Computed values

Q: What does ωB97X-D3(BJ) give for the metathesis reaction ZrHF$_3$ + BH$_3$ → ZrH$_2$F$_2$ + BH$_2$F in the gas phase?
A: The r(Zr–H) for the bond formed in the first product is 1.85 Å, the first-product Mayer bond order for the newly created Zr–H bond is 0.96, the Hirshfeld charge q(Zr) in the first product is 0.87 e, the distance between the newly bonded B and F atoms in the second product is 1.32 Å, the MBO of the newly formed B–F bond in product 2 is 1.21 and the Hirshfeld atomic charge of B in the second reaction product is 0.26 e.

Task: estimate the ωB97X-D3(BJ) result for the metathesis reaction ZrCl$_4$ + GeH$_4$ → ZrHCl$_3$ + GeH$_3$Cl in the gas phase.
Answer: r(Zr–H) for the bond formed in the first product 1.82 Å, first-product Mayer bond order for the newly created Zr–H bond 0.98, Hirshfeld charge q(Zr) in the first product 0.64 e, distance between the newly bonded Ge and Cl atoms in the second product 2.15 Å, MBO of the newly formed Ge–Cl bond in product 2 1.01 and Hirshfeld atomic charge of Ge in the second reaction product 0.33 e

Task: estimate the ωB97X-D3(BJ) result for the metathesis reaction ZrH$_2$Cl$_2$ + BH$_3$ → ZrH$_3$Cl + BH$_2$Cl in the gas phase.
Answer: r(Zr–H) for the bond formed in the first product 1.84 Å, first-product Mayer bond order for the newly created Zr–H bond 0.96 and Hirshfeld charge q(Zr) in the first product 0.70 e